First-principles data

Crystal  Space group  Case  Method  Remark  Maximum site-projected spin moment [Bohr magnetons]
monoclinic FeNb₂Te₅S  Cm, #8  -  HSE  -  3.047
cubic Cs₂CaMnF₆  Fm3̄m, #225  -  r²SCAN  -  4.456
trigonal InSnVBr₆  P312, #149  -  GGA-PBEsol  -  1.994
TiCo2Se3  P21/m  -  HSE  -  2.060
trigonal BaInCrF₆  P3m1, #156  -  r²SCAN+rVV10  -  2.540
hexagonal NpCl₃  P6₃/m, #176  (0001) face, 4.2 Å thick  HSEsol  -  3.924
rhombohedral Cr₃PdN  R3̄m, #166  Ni atom occupying a Pd lattice site, substitution level 1/7  GGA-PBEsol  doubtful  0.486
moissanite-6H (SiC)  -  Te atom occupying a Si lattice site (site 1 of 3), substitution level 1/24  LDA  -  0.000
rhombohedral Sc₆ReO₁₂  R3̄, #148  (112̄0) face, 9.2 Å thick  GGA-PBEsol  -  0.426
monoclinic Rb₄AuI₂Cl  P2/m, #10  Se atom occupying a Cl lattice site, substitution level 1/4  HSE  doubtful  0.859
GaAl2N3  I-4m2  neutral Ga-on-N antisite (next to 2 Al and 2 Ga), 54-atom cell  r²SCAN  doubtful  0.340
monoclinic Na₂CuF₄  P2₁/c, #14  -  GGA-PBEsol  -  0.705